Calculated properties

r2SCAN-D4/SMD//B3LYP-D4 run on aqueous reaction H2O + H16Si10 (SMILES [SiH2]1[SiH]2[SiH2][SiH]3[SiH2][SiH]1[SiH2][SiH]([SiH2]2)[SiH2]3) → H18OSi10 (SMILES O[SiH]1[SiH2][SiH]2[SiH2][SiH]([SiH3])[SiH2][SiH]([SiH2]1)[SiH2]2), in pure water, 1 M undissociated molecules, continuum solvation only (remark: checked against only a few measurements) finished: free-energy change ΔG from reactants to products at 25 °C = -17.6 kJ mol⁻¹
PBE0-D3(BJ)/SMD//B3LYP-D4 run on the aqueous reaction HF + Hf(OH)3(NHHf(OH)3) → Hf(OH)3(NH2) + HfF(OH)3, undissociated molecules at 1 mol/L in pure water, no explicit solvent (remark: checked against only a few measurements; the continuum hydrates HF too weakly) finished: free-energy change ΔG from reactants to products at 25 °C = -107.6 kJ mol⁻¹
LC-ωPBE-D3(BJ)/SMD//B3LYP-D4 run on reaction H3PO4 + Si(OH)3(OBF2) → P(O)(OH)2(OBF2) + Si(OH)4 in aqueous solution, in pure water, 1 M undissociated molecules, continuum solvation only (remark: checked against only a few measurements) finished: free-energy change ΔG from reactants to products at 25 °C = 18.6 kJ mol⁻¹
LC-ωPBE-D3(BJ)/SMD//B3LYP-D4 run on aqueous reaction H2O + H16OSi10 (SMILES O[Si]12[SiH2][SiH]3[SiH2][SiH]([SiH2][SiH]([SiH2]3)[SiH2]1)[SiH2]2) → H18O2Si10 (SMILES O[Si]1(O)[SiH2][SiH]2[SiH2][SiH]([SiH3])[SiH2][SiH]([SiH2]2)[SiH2]1), in pure water, 1 M undissociated molecules, continuum solvation only (remark: checked against only a few measurements) finished: free-energy change ΔG from reactants to products at 25 °C = -41.7 kJ mol⁻¹
r2SCAN-D4/SMD//B3LYP-D4 run on transformation of Si(OH)3(N(SiH3)2) into Si(OH)4 and SiH3(NHSiH3) by reaction with H2O under aqueous conditions, in pure water, 1 M undissociated molecules, continuum solvation only (remark: checked against only a few measurements) finished: free-energy change ΔG from reactants to products at 25 °C = -43.1 kJ mol⁻¹
PBE0-D3(BJ)/SMD//B3LYP-D4 run on reaction H2O + Si(OH)3(SiH2OH) → SiH3(OH) + Si(OH)4 in aqueous solution, in pure water, 1 M undissociated molecules, continuum solvation only (remark: checked against only a few measurements) finished: free-energy change ΔG from reactants to products at 25 °C = -119.5 kJ mol⁻¹
ωB97M-V/SMD//B3LYP-D4 run on the aqueous reaction H2O + Si(GeH3)(SiH3)2(SiH2OH) → SiH2(OH)2 + SiH(GeH3)(SiH3)2, undissociated molecules at 1 mol/L in pure water, no explicit solvent (remark: checked against only a few measurements) finished: free-energy change ΔG from reactants to products at 25 °C = -103.5 kJ mol⁻¹, electronic energy difference ΔE_el (products minus reactants) = -84.2 kJ mol⁻¹
PBE0-D3(BJ)/SMD//B3LYP-D4 run on the aqueous reaction H2O2 + GeHF(SiH3)2 → H2O + GeHF(SiH3)(OSiH3), undissociated molecules at 1 mol/L in pure water, no explicit solvent (remark: checked against only a few measurements) finished: free-energy change ΔG from reactants to products at 25 °C = -422.8 kJ mol⁻¹
ωB97M-V/C-PCM//B3LYP-D4 run on the aqueous reaction H3PO4 + Sn(OH)3(OSn(OH)3) → Sn(OH)3(OP(O)(OH)2) + Sn(OH)4, undissociated molecules at 1 mol/L in pure water, no explicit solvent (remark: checked against only a few measurements) finished: free-energy change ΔG from reactants to products at 25 °C = -7.7 kJ mol⁻¹
r2SCAN-D4/SMD//B3LYP-D4 run on HF + Al(OH)2(OAlF2(H2O))(H2O) = AlF3(H2O) + Al(OH)3(H2O) (aqueous, left to right), in pure water, 1 M undissociated molecules, continuum solvation only (remark: checked against only a few measurements; the continuum hydrates HF too weakly) finished: free-energy change ΔG from reactants to products at 25 °C = -12.7 kJ mol⁻¹
PBE0-D3(BJ)/SMD//B3LYP-D4 run on reaction SiF2(CH2SiH3)2 + H2O → SiH3(CH3) + SiF2(OH)(CH2SiH3) in aqueous solution, in pure water, 1 M undissociated molecules, continuum solvation only (remark: checked against only a few measurements) finished: free-energy change ΔG from reactants to products at 25 °C = -87.2 kJ mol⁻¹
ωB97M-V/SMD//B3LYP-D4 run on Si(OH)2(CH3)(NHSiH3) + H3PO4 → Si(OH)2(CH3)(OP(O)(OH)2) + SiH3(NH2) in water, in pure water, 1 M undissociated molecules, continuum solvation only (remark: checked against only a few measurements) finished: free-energy change ΔG from reactants to products at 25 °C = -37.4 kJ mol⁻¹, electronic energy difference ΔE_el (products minus reactants) = -43.7 kJ mol⁻¹
r2SCAN-D4/SMD//B3LYP-D4 run on reaction H2O + SiH(OH)2(GeH3) → SiH(OH)3 + GeH4 in aqueous solution, in pure water, 1 M undissociated molecules, continuum solvation only (remark: checked against only a few measurements) finished: free-energy change ΔG from reactants to products at 25 °C = -110.1 kJ mol⁻¹
DLPNO-CCSD(T)/CBS//B3LYP-D4 plus ωB97M-V/SMD solvation run on transformation of P(O)(OH)2(OB(OH)2) into H3PO4 and BF(OH)2 by reaction with HF under aqueous conditions, in pure water, 1 M undissociated molecules, continuum solvation only (remark: ωB97M-V favors borates' fluorination far too much, to judge by measurements; the continuum hydrates HF too weakly) finished: free-energy change ΔG from reactants to products at 25 °C = -30.0 kJ mol⁻¹
DLPNO-CCSD(T)/CBS//B3LYP-D4 plus ωB97M-V/SMD solvation run on reaction H2O2 + Si(OH)(OSiH3)3 → H2O + Si(OOH)(OSiH3)3 in aqueous solution, in pure water, 1 M undissociated molecules, continuum solvation only (remark: checked against only a few measurements) finished: free-energy change ΔG from reactants to products at 25 °C = 23.3 kJ mol⁻¹
LC-ωPBE-D3(BJ)/SMD//B3LYP-D4 run on the aqueous reaction CH3C(O)OOH + Si(OH)(CH3)(SiH3)2 → CH3COOH + Si(OH)(CH3)(SiH3)(OSiH3), undissociated molecules at 1 mol/L in pure water, no explicit solvent (remark: checked against only a few measurements) finished: free-energy change ΔG from reactants to products at 25 °C = -527.8 kJ mol⁻¹
ωB97M-V/C-PCM//B3LYP-D4 run on the aqueous reaction CH3C(O)OOH + Si(OH)(NH2)(SiH3)2 → CH3COOH + Si(OH)(NH2)(SiH3)(OSiH3), undissociated molecules at 1 mol/L in pure water, no explicit solvent (remark: checked against only a few measurements) finished: free-energy change ΔG from reactants to products at 25 °C = -543.3 kJ mol⁻¹
LC-ωPBE-D3(BJ)/SMD//B3LYP-D4 run on reaction HF + GeF3(SiH3) → GeF4 + SiH4 in aqueous solution, in pure water, 1 M undissociated molecules, continuum solvation only (remark: checked against only a few measurements; the continuum hydrates HF too weakly) finished: free-energy change ΔG from reactants to products at 25 °C = 12.8 kJ mol⁻¹
LC-ωPBE-D3(BJ)/SMD//B3LYP-D4 run on reaction H2O + Ga(OH)2(PH2)(H2O) → PH3 + Ga(OH)3(H2O) in aqueous solution, in pure water, 1 M undissociated molecules, continuum solvation only (remark: checked against only a few measurements) finished: free-energy change ΔG from reactants to products at 25 °C = -17.4 kJ mol⁻¹
ωB97M-V/C-PCM//B3LYP-D4 run on reaction of Sn(OH)3(OSn(OH)3) with H2SO4 in water to give Sn(OH)3(OS(O)2(OH)) and Sn(OH)4, in pure water, 1 M undissociated molecules, continuum solvation only (remark: checked against only a few measurements) finished: free-energy change ΔG from reactants to products at 25 °C = -10.1 kJ mol⁻¹
ωB97M-V/C-PCM//B3LYP-D4 run on aq. reaction yielding SiH3(NH2) + SiF2(OH)(OP(O)(OH)2) from H3PO4 + SiF2(OH)(NHSiH3), in pure water, 1 M undissociated molecules, continuum solvation only (remark: checked against only a few measurements) finished: free-energy change ΔG from reactants to products at 25 °C = -14.2 kJ mol⁻¹
r2SCAN-D4/SMD//B3LYP-D4 run on reaction H3PO4 + GeH2(GeH3)2 → P(O)(OH)2(OGeH2GeH3) + GeH4 in aqueous solution, in pure water, 1 M undissociated molecules, continuum solvation only (remark: checked against only a few measurements) finished: free-energy change ΔG from reactants to products at 25 °C = -0.3 kJ mol⁻¹
LC-ωPBE-D3(BJ)/SMD//B3LYP-D4 run on reaction H2O2 + Ge(OH)(GeH3)(SiH3)2 → H2O + Ge(OH)(SiH3)2(OGeH3) in aqueous solution, in pure water, 1 M undissociated molecules, continuum solvation only (remark: checked against only a few measurements) finished: free-energy change ΔG from reactants to products at 25 °C = -357.5 kJ mol⁻¹
r2SCAN-D4/SMD//B3LYP-D4 run on HCl + In(OH)2(OGa(OH)2(H2O))(H2O) = Ga(OH)3(H2O) + InCl(OH)2(H2O) (aqueous, left to right), in pure water, 1 M undissociated molecules, continuum solvation only (remark: checked against only a few measurements) finished: free-energy change ΔG from reactants to products at 25 °C = -50.2 kJ mol⁻¹
PBE0-D3(BJ)/SMD//B3LYP-D4 run on the aqueous reaction Si(OH)2(NH2)(NHSiH3) + H3PO4 → SiH3(NH2) + Si(OH)2(NH2)(OP(O)(OH)2), undissociated molecules at 1 mol/L in pure water, no explicit solvent (remark: checked against only a few measurements) finished: free-energy change ΔG from reactants to products at 25 °C = -45.2 kJ mol⁻¹
DLPNO-CCSD(T)/CBS//B3LYP-D4 plus ωB97M-V/SMD solvation run on reaction CH3C(O)OOH + GeF(SiH3)3 → CH3COOH + GeF(SiH3)2(OSiH3) in aqueous solution, in pure water, 1 M undissociated molecules, continuum solvation only (remark: checked against only a few measurements) finished: free-energy change ΔG from reactants to products at 25 °C = -446.5 kJ mol⁻¹
LC-ωPBE-D3(BJ)/SMD//B3LYP-D4 run on the aqueous reaction HBr + Ge(OH)3(OSiH3) → SiH3(OH) + GeBr(OH)3, undissociated molecules at 1 mol/L in pure water, no explicit solvent (remark: checked against only a few measurements) finished: free-energy change ΔG from reactants to products at 25 °C = -26.8 kJ mol⁻¹
LC-ωPBE-D3(BJ)/SMD//B3LYP-D4 run on aqueous reaction CH3C(O)OOH + H13FSi9 (SMILES F[Si]12[SiH2][SiH]3[SiH2][SiH]([SiH2][SiH]1[SiH2]3)[SiH2]2) → CH3COOH + H13FOSi9 (SMILES F[Si]12O[SiH]3[SiH2][SiH]([SiH2][SiH]([SiH2]3)[SiH2]1)[SiH2]2), in pure water, 1 M undissociated molecules, continuum solvation only (remark: checked against only a few measurements) finished: free-energy change ΔG from reactants to products at 25 °C = -503.0 kJ mol⁻¹
PBE0-D3(BJ)/SMD//B3LYP-D4 run on aqueous reaction H2O + H4O6Si2 (SMILES O[Si]1(O)O[Si](O)(O)O1) → Si(OH)3(OSi(OH)3), in pure water, 1 M undissociated molecules, continuum solvation only (remark: checked against only a few measurements) finished: free-energy change ΔG from reactants to products at 25 °C = -73.6 kJ mol⁻¹
ωB97M-V/SMD//B3LYP-D4 run on the aqueous reaction H2O2 + Si(OH)3(OAl(OH)2(H2O)) → Al(OH)2(OOH)(H2O) + Si(OH)4, undissociated molecules at 1 mol/L in pure water, no explicit solvent (remark: checked against only a few measurements) finished: free-energy change ΔG from reactants to products at 25 °C = 30.7 kJ mol⁻¹, electronic energy difference ΔE_el (products minus reactants) = 42.8 kJ mol⁻¹
ωB97M-V/C-PCM//B3LYP-D4 run on reaction H2O + In(OH)2(SbH2)(H2O) → In(OH)3(H2O) + SbH3 in aqueous solution, in pure water, 1 M undissociated molecules, continuum solvation only (remark: checked against only a few measurements) finished: free-energy change ΔG from reactants to products at 25 °C = 54.7 kJ mol⁻¹
LC-ωPBE-D3(BJ)/SMD//B3LYP-D4 run on reaction HCl + SiH2(GeH3)2 → SiH2Cl(GeH3) + GeH4 in aqueous solution, in pure water, 1 M undissociated molecules, continuum solvation only (remark: checked against only a few measurements) finished: free-energy change ΔG from reactants to products at 25 °C = -62.7 kJ mol⁻¹